- monoclinic C₁₄H₁₅BrN₂O (space group P2₁, monoclinic): DFT-HSE06 computed band gap 5.04 eV